At the GGA-PBEsol level, Sc6WO12 (R-3) (+5.4% shear strain between [1-100] and [0001]) shows a total energy per atom referenced to zero strain of 9.708 meV atom⁻¹ and a shear stress τ of 5.155 GPa.